Calculated properties

Cd4MnSeS4 (I-4, no. 82) was studied in r2SCAN+rVV10, where its electron effective mass equals 0.20 electron masses.
Within r2SCAN, K2AuOH (P21/m, no. 11) is found to have an electron effective mass of 0.53 electron masses.
CaMg30MnO32 (P4/mmm) was studied in r2SCAN+U, where its electron effective mass equals 0.37 electron masses.
AlWReO8 (P3m1) was studied in r2SCAN+rVV10, where its electron effective mass equals 7.40 electron masses.
NaLa2USe6 (R3, no. 146) was studied in r2SCAN+rVV10, where its electron effective mass equals 12.00 electron masses.
Within r2SCAN, Na2CuAlAs2 (Ibam, no. 72) is found to have an electron effective mass of 0.14 electron masses.
C10H22Cl4N2Pd (P21/c, no. 14) was studied in r2SCAN+rVV10, where its electron effective mass equals 16.00 electron masses.
Within r2SCAN, TlPu2F7 (Cmmm, no. 65) is found to have an electron effective mass of 18.00 electron masses.
NaTl2TiCl6 (P-1, no. 2) was studied in r2SCAN+U+rVV10, where its electron effective mass equals 6.70 electron masses.
Within r2SCAN+U, tetragonal Ba2CoSi2O7 is found to have an electron effective mass of 4.80 electron masses.
Within r2SCAN+U, BiCr2TaO8 (Cmmm) is found to have an electron effective mass of 0.63 electron masses.
Within r2SCAN, Pb3(AsO4)2 (P21/c, no. 14) is found to have an electron effective mass of 1.90 electron masses.